Sn₁₃O₁₀F₆ (C2/c) by r²SCAN → calculated least direct gap 2.51 eV, calculated band gap with spin-orbit coupling 2.47 eV
KFr₃Te₂ (P4̄m2) by HSE → calculated least direct gap 2.23 eV, calculated band gap with spin-orbit coupling 2.05 eV, calculated least direct gap with spin-orbit coupling 2.11 eV
Rb₃GeF₇ (R3̄m) by HSE → calculated least direct gap 6.56 eV, calculated band gap with spin-orbit coupling 6.55 eV
Cs₂NaAu₃C₆N₆ (P6₃/mmc) by HSE → calculated least direct gap 3.09 eV, calculated band gap with spin-orbit coupling 2.84 eV, calculated least direct gap with spin-orbit coupling 2.84 eV
CeRb₂CsF₆ (P2₁/c) by HSE → calculated least direct gap 3.58 eV
AuYOTe (P4/nmm) by HSE → calculated least direct gap 1.47 eV, calculated band gap with spin-orbit coupling 1.21 eV, calculated least direct gap with spin-orbit coupling 1.26 eV
Sr2TeSe (R-3m) by HSE → calculated least direct gap 3.21 eV, calculated band gap with spin-orbit coupling 2.25 eV, calculated least direct gap with spin-orbit coupling 3.07 eV
MgCaSrAsP (Cmc2₁) by GW (G0W0 from r2SCAN) → calculated least direct gap 2.46 eV, quasiparticle weight at valence top 0.76, quasiparticle weight at conduction bottom 0.79, calculated band gap with spin-orbit coupling 2.22 eV, calculated least direct gap with spin-orbit coupling 2.44 eV